Simulation summary

Task: estimate the r²SCAN result for HfNbW2O8 in Pmmm (remark: doubtful: it includes the strain energy of another functional's geometry).
Answer: enthalpy of mixing ΔH_mix from the Pmmm end members HfNb3O8 and HfW3O8 17.74 meV per atom